Calculated properties

## a shorted capacitor of polar (Pca21) Hf0.5Zr0.5O2 (111) between Ir(111) electrodes, 10 cation planes thick, ordered alloy, fcc Ir strained to fit the film, abrupt single-domain model, polarization counted from cubic fluorite, planes counted from the interface that the polarization points away from
r2SCAN+rVV10 results
remark: not checked against measurements
mean cation Bader charge in cation plane 1: 2.60 e
mean cation Bader charge in cation plane 2: 2.67 e
mean cation Bader charge in cation plane 3: 2.67 e
mean cation Bader charge in cation plane 4: 2.67 e
mean cation Bader charge in cation plane 5: 2.67 e
mean cation Bader charge in cation plane 6: 2.67 e

## short-circuited Mo(110)/Pca2_1-ZrO₂(001)/Mo(110) heterostructure, 8 cation planes thick, bcc Mo strained to fit the film, abrupt single-domain model, polarization counted from cubic fluorite, with 1/2 O removed for each outermost cation at its top interface, polarized away from the top interface, planes counted from the interface that the polarization points away from
r2SCAN+rVV10 results
remark: not checked against measurements
mean cation Bader charge in cation plane 1: 2.31 e
mean cation Bader charge in cation plane 2: 2.68 e
mean cation Bader charge in cation plane 3: 2.68 e
mean cation Bader charge in cation plane 4: 2.68 e
mean cation Bader charge in cation plane 5: 2.68 e
mean cation Bader charge in cation plane 6: 2.68 e